r²SCAN gives In3GaSb2As2 (space group Cm) a maximum phonon frequency at Γ (simulation cell) of 238.1 cm^-1.
HSE predicts that orthorhombic ZnGa2SiAs2P2 (space group Fmm2) has a maximum phonon frequency at Γ (simulation cell) of 461.7 cm^-1 and a ΔH_mix relative to ZnGa2SiAs4 (I-42m) and ZnGa2SiP4 (I-42m) of 8.459 meV per atom.
HSE06+D3(BJ) predicts that 1T-TiS2 (space group P-3m1) has a maximum phonon frequency at Γ (simulation cell) of 415.1 cm^-1.
SOGGA11-X gives orthorhombic CsRb2KI4 (space group Cmmm) a maximum phonon frequency at Γ (simulation cell) of 105.7 cm^-1 and a ΔH_mix relative to Rb3KI4 (Cmmm) and Cs3KI4 (Cmmm) of -0.839 meV per atom.
r²SCAN predicts that CsK2Nb3O9 (space group P3m1) has a maximum phonon frequency at Γ (simulation cell) of 862.2 cm^-1.
r²SCAN predicts that rhombohedral CaBiSbTiO6 (space group R3) has a maximum phonon frequency at Γ (simulation cell) of 680.4 cm^-1.
GFN1-xTB (tight binding) predicts that β-Cu2HgI4 (space group I-42m) has a maximum phonon frequency at Γ (simulation cell) of 181.3 cm^-1.
HSE gives monoclinic LiVSeS2 (space group Cm) a maximum phonon frequency at Γ (simulation cell) of 528.4 cm^-1 and a ΔH_mix relative to LiVSe3 (Cm) and LiVS3 (Cm) of -7.542 meV per atom.
r²SCAN gives Rb2Sb2STe2Se (space group P1) a maximum phonon frequency at Γ (simulation cell) of 333.0 cm^-1.
rVV10 gives tetragonal SnSe (space group I4/m) a maximum phonon frequency at Γ (simulation cell) of 188.4 cm^-1.
GGA-PBEsol predicts that orthorhombic SiSeS (space group I2_12_12_1) has a maximum phonon frequency at Γ (simulation cell) of 526.0 cm^-1 and a ΔH_mix relative to SiS2 (I-42d) and SiSe2 (I-42d) of 6.416 meV per atom.
r²SCAN gives triclinic YLu5WO12 (space group P1) a maximum phonon frequency at Γ (simulation cell) of 804.8 cm^-1 and a ΔH_mix relative to Y6WO12 (R-3) and Lu6WO12 (R-3) of 0.909 meV per atom.
PET-OMat-S (machine-learned potential) gives orthorhombic LaMn2Ge2N (space group Cmmm) (+2% equibiaxial strain in (001)) a maximum phonon frequency at Γ (simulation cell) of 403.8 cm^-1, a strain-induced change in total energy of 6.500 meV per atom and a mean biaxial stress (tension positive) of 3.338 GPa.
r²SCAN predicts that hexagonal WN2 (space group P-6m2) has a maximum phonon frequency at Γ (simulation cell) of 1084 cm^-1.
PET-MAD-S 1.6+D3(BJ) (machine-learned potential) gives SiGeS3Se (space group P1) a maximum phonon frequency at Γ (simulation cell) of 549.9 cm^-1 and a ΔH_mix relative to Si2S3Se (Cm) and Ge2S3Se (Cm) of 5.826 meV per atom.
r²SCAN+D3(BJ) gives As2Se2IBr (space group Pm) a maximum phonon frequency at Γ (simulation cell) of 254.4 cm^-1 and a ΔH_mix relative to AsSeBr (P21/m) and AsSeI (P21/m) of 0.915 meV per atom.